H₂* on Rh(211) by detailed balance with unit sticking on optB88-vdW//rev-vdW-DF2 (remark: the same calculation in rev-vdW-DF2 missed its lab check on binding energies) -> log10 of the rate constant for desorption in s⁻¹ at 200 °C 9.0, log10 of the rate constant for desorption in s⁻¹ at 300 °C 9.8, log10 of the rate constant for desorption in s⁻¹ at 400 °C 10.4